Simulation summary

- rhombohedral Ca$_2$MnIr$_3$ (space group #166): r²SCAN mass density 11.05 g/cm^3, energy relative to competing phases -31 meV per atom, E$_{coh}$ 5.29 eV per atom, density of states at the Fermi level 0.75 per eV per atom